First-principles data

| Formula | Space group | Case | Theory | Remark | Result |
|---|---|---|---|---|---|
| gaseous Ir(Me-amd)(cod) | - | name: (1,5-cyclooctadiene)(N,N'-dimethylacetamidinato)iridium | B2GP-PLYP-D3(BJ)//ωB97X-D3(BJ) | not checked against measurements | vertical IE 6.86 eV; adiabatic ionization energy (AIE) 6.68 eV |
| amorphous Al2O3 with 7.2 OH per 100 Å² of surface | - | reaction O-H* + MoO2Cl2 → O-MoO2Cl* + HCl at a full inhibitor layer of CF3C2H4SH (bound by CF3C2H4SH + OH* → C3H4SF3* + H2O; 2.7 per nm²), less one molecule per cell,, 1.11 nm² cell | optB88-vdW//r2SCAN+rVV10 | not checked against measurements; from a constrained structure, not a true saddle; one patch of a glass that a learned potential made; the slab has a lower form | transition-state energy relative to the separated reactants -0.15 eV; activation barrier from the adsorbed state 1.25 eV |
| LaAl4 | No. 139 | r2SCAN structure | LAK | - | product of bulk resistivity and electron mean free path for current along a, with constant mean free path 15.3 ×10⁻¹⁶ Ω m²; ρλ along the c axis at constant λ 11.1 ×10⁻¹⁶ Ω m²; ρλ product (constant mean free path, from the direction-averaged conductivity) 13.6 ×10⁻¹⁶ Ω m² |
| CH3CHCHC adsorbed on Al/Rh-terminated RhAl(110) | - | - | rev-vdW-DF2 | - | net Bader charge of the adsorbate -0.87 e; work function change upon adsorption at one adsorbate per 1.01 nm² -0.60 eV; highest unscaled harmonic adsorbate frequency ω_max 3017 cm-1 |